* S on the Al site at the Σ3 (111)[1-10] symmetric tilt grain boundary of CsCl-type NiAl, 1.76 solute atoms per nm²: r2SCAN + Landauer transport (remark: this method missed its lab check on pure metals' clean boundaries; may not be converged) ΔγGB (specific resistance change from the clean GB) 0.196 fΩ m², resistance–area product (RA) 0.895 fΩ m², mean reflection coefficient for electrons 49.2 %, Landauer conductance per unit area 0.5492 ×10¹⁵ S/m²